According to r2SCAN+rVV10, the added Co atom (originally bonded to 4 Cl) carrying 2 N2H4 on CoCl2(10-14) carrying one additional CoCl2 formula unit (1.49 nm² cell) has a Bader charge of the Co atom of 1.22 e, a total Bader charge of the ligands of 0.32 e, an outward displacement of the Co atom of 0.43 Å, a length of the Co atom's shortest bond to the surface of 2.40 Å and a number of the Co atom's remaining bonds to the surface of 2.

At the r2SCAN+rVV10 level, Co on Al's site in Al2SbAs (P-4m2) (an ordered alloy) shows a Bader charge of the Co atom (defect charge 0) of 0.38 e and a Bader charge of the Co atom (defect charge -1) of 0.44 e.